Computed values

At the r2SCAN+rVV10 level, RbSmMgS3 [P21/m, monoclinic] shows a mean atomic volume of 28.7 Å3/atom.